Relaxed structures from a DFT study of Hf(CH3O)(MeCp) adsorbed on Hf/N-terminated HfN(100)

They can include metastable forms and reference structures, such as a clean host or a free molecule. Learned potentials proposed many of the starting structures, and made any amorphous part.

A slab (C7H10Hf41N40O), relaxed in rev-vdW-DF2 with the first 40 atoms held:
99
Lattice="10.1277 0 0 0 10.1277 0 0 0 25" pbc="T T F"
N 0.01 0 6
Hf 5.074 0 6
N 3.048 1.013 6
Hf 8.112 1.013 6
Hf 1.023 2.026 6
N 6.087 2.026 6
Hf 4.061 3.038 6
N 9.125 3.038 6
N 2.035 4.051 6
Hf 7.099 4.051 6
Hf 0.01 5.064 6
N 5.074 5.064 6
Hf 3.048 6.077 6
N 8.112 6.077 6
N 1.023 7.089 6
Hf 6.087 7.089 6
N 4.061 8.102 6
Hf 9.125 8.102 6
Hf 2.035 9.115 6
N 7.099 9.115 6
Hf 0.01 0 8.265
N 5.074 0 8.265
Hf 3.048 1.013 8.265
N 8.112 1.013 8.265
N 1.023 2.026 8.265
Hf 6.087 2.026 8.265
N 4.061 3.038 8.265
Hf 9.125 3.038 8.265
Hf 2.035 4.051 8.265
N 7.099 4.051 8.265
N 0.01 5.064 8.265
Hf 5.074 5.064 8.265
N 3.048 6.077 8.265
Hf 8.112 6.077 8.265
Hf 1.023 7.089 8.265
N 6.087 7.089 8.265
Hf 4.061 8.102 8.265
N 9.125 8.102 8.265
N 2.035 9.115 8.265
Hf 7.099 9.115 8.265
Hf 5.069 0.02 10.526
Hf 8.1 1.015 10.519
Hf 1.043 2.03 10.527
Hf 7.077 4.042 10.518
Hf 0.019 5.053 10.52
N 5.074 5.067 10.548
Hf 3.051 6.05 10.518
Hf 6.08 7.072 10.523
Hf 9.125 8.098 10.519
Hf 2.041 9.126 10.528
N 0.007 0.001 10.555
N 3.054 1.02 10.557
N 6.083 2.029 10.565
Hf 4.063 3.04 10.627
N 9.123 3.034 10.561
N 2.039 4.045 10.567
N 8.112 6.067 10.554
N 1.029 7.09 10.562
N 4.061 8.097 10.552
N 7.095 9.11 10.558
Hf 9.121 3.033 12.707
Hf 8.126 6.074 12.7
Hf 1.012 7.098 12.71
Hf 4.064 8.097 12.689
Hf 7.107 9.092 12.706
Hf 10.12 10.122 12.702
Hf 3.027 0.966 12.787
N 0.996 2.009 12.814
Hf 6.148 1.976 12.804
N 4.072 3.058 12.81
Hf 1.963 4.074 12.806
N 7.121 4.05 12.796
Hf 5.094 5.095 12.817
N 3.034 6.093 12.796
N 6.094 7.099 12.835
N 9.123 8.097 12.849
N 2.026 9.091 12.833
N 5.083 10.092 12.815
N 8.124 0.998 12.862
N 10.121 5.067 12.864
Hf 4.068 3.042 14.923
H 2.586 0.096 14.978
O 4.967 4.904 15.011
C 3.003 0.935 15.558
H 1.181 2.204 15.948
H 6.247 6.299 15.861
H 4.508 6.732 15.885
H 5.1 0.235 15.988
C 5.227 5.898 15.989
C 4.289 0.926 16.198
C 2.22 1.976 16.173
H 5.132 5.477 17.003
C 4.277 1.94 17.192
C 3.007 2.583 17.189
H 2.033 4.481 17.517
H 5.115 2.203 17.837
C 2.568 3.702 18.083
H 3.423 4.172 18.59
H 1.882 3.336 18.864

A slab (C7H10Hf41N40O), relaxed in rev-vdW-DF2 with the first 40 atoms held:
99
Lattice="10.1277 0 0 0 10.1277 0 0 0 25" pbc="T T F"
N 0.01 0 6
Hf 5.074 0 6
N 3.048 1.013 6
Hf 8.112 1.013 6
Hf 1.023 2.026 6
N 6.087 2.026 6
Hf 4.061 3.038 6
N 9.125 3.038 6
N 2.035 4.051 6
Hf 7.099 4.051 6
Hf 0.01 5.064 6
N 5.074 5.064 6
Hf 3.048 6.077 6
N 8.112 6.077 6
N 1.023 7.089 6
Hf 6.087 7.089 6
N 4.061 8.102 6
Hf 9.125 8.102 6
Hf 2.035 9.115 6
N 7.099 9.115 6
Hf 0.01 0 8.265
N 5.074 0 8.265
Hf 3.048 1.013 8.265
N 8.112 1.013 8.265
N 1.023 2.026 8.265
Hf 6.087 2.026 8.265
N 4.061 3.038 8.265
Hf 9.125 3.038 8.265
Hf 2.035 4.051 8.265
N 7.099 4.051 8.265
N 0.01 5.064 8.265
Hf 5.074 5.064 8.265
N 3.048 6.077 8.265
Hf 8.112 6.077 8.265
Hf 1.023 7.089 8.265
N 6.087 7.089 8.265
Hf 4.061 8.102 8.265
N 9.125 8.102 8.265
N 2.035 9.115 8.265
Hf 7.099 9.115 8.265
Hf 8.109 1.003 10.528
Hf 1.022 2.029 10.52
N 6.088 2.031 10.549
Hf 4.067 3.057 10.524
Hf 7.097 4.077 10.518
Hf 0.001 5.074 10.52
N 5.074 5.06 10.547
Hf 3.072 6.087 10.519
Hf 9.106 8.098 10.528
Hf 2.049 9.113 10.518
Hf 5.078 10.108 10.524
N 3.053 1.018 10.554
N 9.119 3.038 10.561
N 2.036 4.061 10.554
N 8.109 6.082 10.566
N 1.026 7.093 10.563
Hf 6.084 7.085 10.627
N 4.065 8.099 10.568
N 7.094 9.107 10.563
N 0.014 10.126 10.555
Hf 0.026 0.006 12.703
Hf 3.041 1.035 12.7
Hf 6.086 2.033 12.684
Hf 9.137 3.029 12.71
Hf 2.023 4.053 12.7
Hf 1.029 7.095 12.708
N 5.065 0.039 12.804
N 8.12 1.034 12.84
N 4.055 3.028 12.835
N 7.114 4.033 12.795
Hf 5.054 5.035 12.816
N 3.028 6.077 12.797
Hf 8.184 6.056 12.804
N 6.08 7.07 12.811
N 9.153 8.119 12.814
Hf 4.007 8.151 12.809
Hf 7.116 9.162 12.785
N 1.025 2.031 12.85
N 0.027 5.061 12.864
N 2.026 9.129 12.862
Hf 6.098 7.072 14.93
O 5.202 5.208 15.009
H 7.522 10.044 15.078
H 4.745 0.492 15.335
C 7.169 9.176 15.656
H 5.905 3.421 15.803
H 4.126 3.646 15.848
H 9.023 7.911 15.84
C 5.096 4.159 15.959
C 8.003 8.117 16.152
C 4.849 0.055 16.341
C 5.914 9.13 16.362
H 3.873 9.773 16.636
H 5.101 0.872 17.043
H 5.179 4.558 16.984
C 7.268 7.423 17.143
C 5.995 8.042 17.27
H 7.614 6.546 17.688
H 5.197 7.737 17.947

A slab (C7H10Hf41N40O), relaxed in rev-vdW-DF2 with the first 40 atoms held:
99
Lattice="10.1277 0 0 0 10.1277 0 0 0 25" pbc="T T F"
N 0.01 0 6
Hf 5.074 0 6
N 3.048 1.013 6
Hf 8.112 1.013 6
Hf 1.023 2.026 6
N 6.087 2.026 6
Hf 4.061 3.038 6
N 9.125 3.038 6
N 2.035 4.051 6
Hf 7.099 4.051 6
Hf 0.01 5.064 6
N 5.074 5.064 6
Hf 3.048 6.077 6
N 8.112 6.077 6
N 1.023 7.089 6
Hf 6.087 7.089 6
N 4.061 8.102 6
Hf 9.125 8.102 6
Hf 2.035 9.115 6
N 7.099 9.115 6
Hf 0.01 0 8.265
N 5.074 0 8.265
Hf 3.048 1.013 8.265
N 8.112 1.013 8.265
N 1.023 2.026 8.265
Hf 6.087 2.026 8.265
N 4.061 3.038 8.265
Hf 9.125 3.038 8.265
Hf 2.035 4.051 8.265
N 7.099 4.051 8.265
N 0.01 5.064 8.265
Hf 5.074 5.064 8.265
N 3.048 6.077 8.265
Hf 8.112 6.077 8.265
Hf 1.023 7.089 8.265
N 6.087 7.089 8.265
Hf 4.061 8.102 8.265
N 9.125 8.102 8.265
N 2.035 9.115 8.265
Hf 7.099 9.115 8.265
N 0.014 0 10.547
Hf 5.093 0.004 10.524
N 3.043 1.014 10.549
Hf 0.997 2.023 10.518
Hf 4.071 3.035 10.528
Hf 7.104 4.032 10.528
Hf 0 5.055 10.52
Hf 3.045 6.075 10.52
Hf 6.089 7.102 10.518
Hf 9.115 8.126 10.518
Hf 2.017 9.121 10.524
Hf 8.117 1.01 10.628
N 6.095 2.02 10.563
N 9.119 3.035 10.566
N 2.036 4.045 10.561
N 5.076 5.068 10.555
N 8.108 6.08 10.563
N 1.013 7.09 10.554
N 4.055 8.106 10.554
N 7.103 9.119 10.568
Hf 3.041 1.012 12.684
Hf 2.044 4.063 12.71
Hf 5.067 5.08 12.703
Hf 8.107 6.083 12.708
Hf 1.021 7.076 12.7
Hf 4.038 8.095 12.7
N 8.132 1.005 12.811
N 1.04 2.04 12.795
Hf 6.04 2.041 12.785
N 4.04 3.046 12.839
Hf 9.146 3.11 12.805
N 7.082 4.079 12.814
N 9.125 8.081 12.797
N 2.046 9.109 12.835
Hf 7.05 9.06 12.808
Hf 0.039 10.108 12.817
N 5.035 10.118 12.804
N 0.013 5.081 12.864
N 3.043 6.079 12.85
N 6.072 7.079 12.862
Hf 8.128 1.023 14.93
O 9.987 0.118 15.009
H 5.148 2.427 15.078
H 4.592 9.773 15.333
C 6.018 2.081 15.656
H 1.662 0.727 15.843
H 7.269 3.943 15.841
H 1.359 9.087 15.852
C 0.887 10.077 15.973
C 7.069 2.922 16.153
C 5.029 9.879 16.339
C 6.073 0.824 16.36
H 5.447 8.906 16.632
H 0.475 0.031 16.993
H 4.21 10.123 17.041
C 7.769 2.191 17.143
C 7.16 0.913 17.27
H 8.643 2.543 17.688
H 7.471 0.118 17.946

A slab (C7H10Hf41N40O), relaxed in rev-vdW-DF2 with the first 40 atoms held:
99
Lattice="10.1277 0 0 0 10.1277 0 0 0 25" pbc="T T F"
N 0.01 0 6
Hf 5.074 0 6
N 3.048 1.013 6
Hf 8.112 1.013 6
Hf 1.023 2.026 6
N 6.087 2.026 6
Hf 4.061 3.038 6
N 9.125 3.038 6
N 2.035 4.051 6
Hf 7.099 4.051 6
Hf 0.01 5.064 6
N 5.074 5.064 6
Hf 3.048 6.077 6
N 8.112 6.077 6
N 1.023 7.089 6
Hf 6.087 7.089 6
N 4.061 8.102 6
Hf 9.125 8.102 6
Hf 2.035 9.115 6
N 7.099 9.115 6
Hf 0.01 0 8.265
N 5.074 0 8.265
Hf 3.048 1.013 8.265
N 8.112 1.013 8.265
N 1.023 2.026 8.265
Hf 6.087 2.026 8.265
N 4.061 3.038 8.265
Hf 9.125 3.038 8.265
Hf 2.035 4.051 8.265
N 7.099 4.051 8.265
N 0.01 5.064 8.265
Hf 5.074 5.064 8.265
N 3.048 6.077 8.265
Hf 8.112 6.077 8.265
Hf 1.023 7.089 8.265
N 6.087 7.089 8.265
Hf 4.061 8.102 8.265
N 9.125 8.102 8.265
N 2.035 9.115 8.265
Hf 7.099 9.115 8.265
Hf 8.089 1.003 10.518
Hf 1.031 2.015 10.521
N 6.087 2.029 10.548
Hf 4.064 3.013 10.518
Hf 7.093 4.034 10.523
Hf 0.01 5.06 10.519
Hf 3.053 6.088 10.528
Hf 6.082 7.11 10.527
Hf 9.112 8.105 10.519
Hf 2.055 9.119 10.527
Hf 5.076 0.002 10.627
N 3.051 1.007 10.566
N 9.124 3.029 10.554
N 2.041 4.052 10.562
N 5.073 5.059 10.552
N 8.107 6.072 10.558
N 1.019 7.091 10.555
N 4.066 8.11 10.558
N 7.095 9.118 10.566
N 0.007 10.124 10.561
Hf 9.138 3.037 12.7
Hf 2.024 4.06 12.709
Hf 5.075 5.058 12.688
Hf 8.119 6.054 12.706
Hf 1.004 7.084 12.702
Hf 0.005 10.122 12.708
N 5.083 0.02 12.809
Hf 2.974 1.036 12.803
N 8.133 1.013 12.795
Hf 6.107 2.057 12.816
N 4.046 3.055 12.797
N 7.106 4.061 12.835
N 0.007 5.059 12.849
N 3.038 6.053 12.834
N 6.095 7.054 12.814
Hf 4.038 8.057 12.787
N 2.007 9.099 12.815
Hf 7.16 9.067 12.806
N 1.006 2.03 12.864
N 9.136 8.088 12.862
Hf 5.081 0.004 14.922
O 5.975 1.869 15.011
H 3.608 7.183 14.984
C 4.039 8.015 15.563
H 5.492 3.71 15.845
H 7.229 3.268 15.891
H 6.152 7.316 15.927
C 6.202 2.874 15.986
H 2.228 9.274 16.016
C 5.347 8.007 16.166
C 3.271 9.04 16.212
H 6.066 2.466 17.001
C 5.376 9.001 17.18
C 4.101 9.635 17.198
H 7.488 9.31 17.485
H 3.818 0.334 17.85
C 6.547 9.322 18.057
H 6.443 0.184 18.524
H 6.645 8.583 18.869

A slab (C7H10Hf41N40O), relaxed in rev-vdW-DF2 with the first 40 atoms held:
99
Lattice="10.1277 0 0 0 10.1277 0 0 0 25" pbc="T T F"
N 0.01 0 6
Hf 5.074 0 6
N 3.048 1.013 6
Hf 8.112 1.013 6
Hf 1.023 2.026 6
N 6.087 2.026 6
Hf 4.061 3.038 6
N 9.125 3.038 6
N 2.035 4.051 6
Hf 7.099 4.051 6
Hf 0.01 5.064 6
N 5.074 5.064 6
Hf 3.048 6.077 6
N 8.112 6.077 6
N 1.023 7.089 6
Hf 6.087 7.089 6
N 4.061 8.102 6
Hf 9.125 8.102 6
Hf 2.035 9.115 6
N 7.099 9.115 6
Hf 0.01 0 8.265
N 5.074 0 8.265
Hf 3.048 1.013 8.265
N 8.112 1.013 8.265
N 1.023 2.026 8.265
Hf 6.087 2.026 8.265
N 4.061 3.038 8.265
Hf 9.125 3.038 8.265
Hf 2.035 4.051 8.265
N 7.099 4.051 8.265
N 0.01 5.064 8.265
Hf 5.074 5.064 8.265
N 3.048 6.077 8.265
Hf 8.112 6.077 8.265
Hf 1.023 7.089 8.265
N 6.087 7.089 8.265
Hf 4.061 8.102 8.265
N 9.125 8.102 8.265
N 2.035 9.115 8.265
Hf 7.099 9.115 8.265
Hf 5.055 0.006 10.524
N 3.052 1.013 10.547
Hf 8.132 1.018 10.524
N 6.082 2.027 10.549
Hf 4.035 3.036 10.518
Hf 7.109 4.048 10.528
Hf 0.014 5.045 10.527
Hf 3.038 6.068 10.52
Hf 6.083 7.089 10.52
Hf 9.127 8.116 10.518
Hf 2.025 9.139 10.519
N 0.013 0.004 10.569
Hf 1.027 2.024 10.627
N 9.133 3.033 10.563
N 2.03 4.048 10.566
N 5.074 5.058 10.561
N 8.114 6.081 10.555
N 1.019 7.093 10.563
N 4.052 8.103 10.554
N 7.094 9.12 10.554
Hf 6.079 2.025 12.684
Hf 5.083 5.077 12.71
Hf 8.106 6.093 12.703
Hf 1.018 7.097 12.708
Hf 4.059 8.09 12.701
Hf 7.077 9.108 12.7
Hf 3.077 0.994 12.817
N 8.073 1.004 12.804
N 1.042 2.019 12.811
N 4.079 3.054 12.795
Hf 9.078 3.056 12.785
Hf 2.057 4.124 12.803
N 7.078 4.06 12.839
N 10.121 5.093 12.814
N 2.035 9.095 12.797
N 5.084 10.122 12.835
Hf 10.088 10.074 12.809
N 3.051 6.095 12.864
N 6.081 7.092 12.85
N 9.111 8.093 12.862
Hf 1.04 2.04 14.93
O 2.903 1.141 15.009
H 8.203 3.483 15.072
H 7.612 0.707 15.334
C 9.069 3.125 15.65
H 4.467 0.067 15.847
H 4.688 1.847 15.805
H 0.218 4.972 15.832
C 3.951 1.036 15.96
C 0.005 3.954 16.145
C 8.045 0.815 16.341
C 9.105 1.871 16.36
H 8.447 9.965 16.645
H 3.552 1.116 16.985
H 7.227 1.078 17.038
C 0.693 3.217 17.14
C 0.065 1.947 17.269
H 1.571 3.558 17.685
H 0.364 1.15 17.948
